Compound; System; Theory; Remark; Minimum segregation energy over all sites, relative to an interstitial site in bulk Au (negative if bound) [eV]
C-doped Σ11 (113)[1-10] symmetric tilt grain boundary in fcc Au; one solute atom per 0.71 nm²; DFT-r2SCAN; this method missed its lab check; -0.55